Calculated properties

Sn3GeSi10 in Cm by optPBE-vdW → density of states within about 0.4 eV of the Fermi level 0.094 states/eV per atom